DFT results

a single C adatom on W(110) / r2SCAN+rVV10 / distance to the nearest W atom (at the easiest hop's saddle) 1.94 Å / height above the clean surface's outermost atom (at the easiest hop's saddle) 1.33 Å / Bader charge (at the easiest hop's saddle) -1.13 e / magnitude of its Hirshfeld spin moment (at the easiest hop's saddle) 0.00 μB